Calculated properties

Q: What does DFT (r2SCAN) give for S at the Σ11 (113)[1-10] symmetric tilt grain boundary in fcc Cu (substituting for Cu, 3.14 solute atoms per nm²)?
A: The minimum S–Cu separation is 2.39 Å, the net Bader charge of the S solute atom is -0.76 e and the increase in normal expansion over the pure, solute-free grain boundary is 0.02 Å.